With PBEsol on r2SCAN+rVV10 geometries, we obtain for the Pt(001)/P4mm-PbTiO$_{3}$(001)/Pt(001) junction in short circuit (17 cation planes, PbO-terminated, fcc Pt strained to the film, abrupt single-domain model, with Ba in place of all the outermost cations at the top interface) (remark: not checked against measurements) an energy difference between the polarities (polarized up minus down) of 0.05 J/m².